First-principles data

| formula | symmetry | system | functional | remark | electron affinity [eV] |
|---|---|---|---|---|---|
| InGaSeTe | R3m | free-standing 2D crystal, 3 layers | HSE06@PBE | doubtful | 4.52 |